Calculated properties

| Formula | Symmetry | Functional | Energy relative to the Pnma phase [meV per atom] |
|---|---|---|---|
| LaYO<sub>3</sub> | P2<sub>1</sub>/m, no. 11 | DFT-PBEsol | 61.26 |